Simulation summary

Crystal & Space group & System & Theory & Remark & Result \\
\hline
ZnCd$_{7}$Se$_{8}$ & Cm, #8 & - & rev-vdW-DF2 & - & theoretical maximum bandgap in the neighbourhood of the Fermi energy 0.467 eV; theoretical highest occupied to lowest unoccupied eigenvalue gap 0.467 eV \\
Sn$_{2}$Si$_{3}$C$_{4}$Ge & Imm2, #44 & (010) face, 3.4 Å film & HSE06 & doubtful: it includes the strain energy of another functional's geometry & surface energy σ 0.8 J/m2 \\